Simulation summary

r2SCAN gives Ga3Rh2RuMg3 (P-62m) a σ_abs/V for a small spherical nanoparticle in water at λ = 400–700 nm of 18 μm²/μm³ and a σ_abs/V for a small spherical nanoparticle in water at λ = 700–1350 nm of 5.3 μm²/μm³.

r2SCAN gives Ca8Sr3Ba3 (C2/m) a heat of formation of 0.01 eV/atom.

HSE06 predicts that VFeMg14O16 (P4/mmm) has a maximum absolute site-projected moment within Fe spheres of 3.44 μ_B and a maximum absolute site-projected moment within V spheres of 2.19 μ_B.

r2SCAN gives Al9Ag2La3 (Immm) a shear modulus μ of 47.9 GPa, an elastic modulus (E) of 119 GPa, a Poisson's ratio of 0.24, a density of 4.92 g/cm^3, an incompressibility K of 76.5 GPa and a universal anisotropic index of 0.32.